Compound  System  Theory  Remark  Result
bare monoclinic HfO2(-111)  Cl atom (bonded to Cl) of intact adsorbed Cl2, coverage 0.76 per nm²  HSE06 ΔSCF on r2SCAN+rVV10 geometries  not checked against measurements; at best metastable, as a reacted form is lower; less sure, as electrons probably drifted into a level that the hole pulls down  chemical shift ΔEb of the chlorine 2p3/2 binding energy relative to chlorine bonded to chlorine in Cl2 vapour -2.37 eV
TiN(100) (clean surface)  Cl atom (bonded to Ti of the surface; one of 2 alike) of the adsorbed product of the step TiCl3* → TiCl2* + Cl* (earlier: TiCl4 dissociates at its bond to Cl), adsorption density 0.86 nm⁻²  PBEsol ΔSCF on r2SCAN+rVV10 geometries  not checked against measurements; the product may have lower forms  BE(Cl 2p3/2) + Φ(adsorbate-free surface) − BE(Cl 2p3/2, Cl bonded to Ti in TiCl4 gas) -5.21 eV